Calculated properties

When Cu₃HgMnO₆Sb (space group P1) (start: r²SCAN+U) is calculated with spin-polarised G0W0@r2SCAN+U, the lowest empty d level relative to the conduction band minimum (G0W0 on top of r²SCAN+U) is 0.00 eV.
When CuPdO2 (space group P2/m) (start: r²SCAN+U) is calculated with spin-polarised G0W0@r2SCAN+U, the lowest empty d level relative to the conduction band minimum (G0W0 on top of r²SCAN+U) is 0.00 eV.
We ran spin-polarised G0W0@r2SCAN+U on CoGeNi₄O₈ (space group F4̄3m) (start: r²SCAN+U) and found that its lowest empty d level relative to the conduction band minimum (G0W0 on top of r²SCAN+U) is 0.00 eV.